Computed values

compound, symmetry, system, theory, result
L12 TiIr3, -, "Sc_{Ti} center, 1 in 8", DFT (r2SCAN), length of lattice vector a 3.859 Å; average distance from the dopant site to its 12 nearest neighbors 2.765 Å; lattice volume change on a per-atom basis 0.643 %
La3Ir2, R-3, "Gd substituting for La (14-fold site), 1 in 18", DFT-PBEsol, length of lattice vector a 8.800 Å; c 17.08 Å; average distance from the dopant site to its 14 nearest neighbors 3.262 Å; lattice volume change on a per-atom basis -0.269 %
Al2B6N5P3, P3m1, -, DFT (r2SCAN), length of lattice vector a 2.954 Å; c 19.72 Å
Sn7ZnO8, Amm2, "Al_{Sn} center (site 2 of 5), 1 in 14", r²SCAN+D3(BJ), length of lattice vector a 3.626 Å; b 7.740 Å; c 18.92 Å; average distance from the dopant site to its 4 nearest neighbors 1.807 Å; lattice volume change on a per-atom basis -3.415 %